crystal, symmetry, case, method, remark, result
SrAu₂Cu, R3̄m, -, r2SCAN+SOC, doubtful: it includes the strain energy of another functional's geometry, formation enthalpy -0.50 eV atom⁻¹
Ge4S6SeTe, R3m, -, PET-OMat-S (machine-learned potential), -, C44 20.22 GPa; largest normal-mode wavenumber at the simulation cell's Brillouin-zone center 316.6 cm^-1; isotropic Poisson ratio (VRH) 0.286; polycrystalline longitudinal sound velocity 4.210 km/s; transverse elastic wave velocity in the polycrystal 2.304 km/s; Debye temperature (elastic) 274.6 K
Ru₂Al₃, I4/mmm, "Pd incorporated on the Ru sublattice (Pd_{Ru}), substitution level 1/18", SevenNet-0 (machine-learned potential), -, substitution energy -0.74 eV
LaSb, P4/mmm, -, MGGAC, doubtful, electronic density of states near the Fermi level (within about 0.2 eV) 0.413 states/eV per atom; average band velocity magnitude at EF 3.934 10⁵ m/s